With AMSET without the carriers' screening of phonons (r2SCAN's bands fitted to HSE06's, with spin-orbit coupling), we obtain for sodium zinc tin germanide (Na2ZnSn4Ge) (Cc) (temperature: 600, bands: hse06, carriers: holes, doping: 19) a Seebeck coefficient with 10¹⁹ holes per cm³ at 600 K by AMSET of 348 μV/K, a peak power factor with holes at 600 K by AMSET of 52.2 μW/(cm K²), a peak power factor with holes at 600 K by AMSET along the best axis of 59.1 μW/(cm K²), a ratio of the best axis's peak power factor with holes at 600 K by AMSET to the worst axis's at that doping of 1.5 and a peak figure of merit with holes at 600 K for an assumed lattice of 1.16.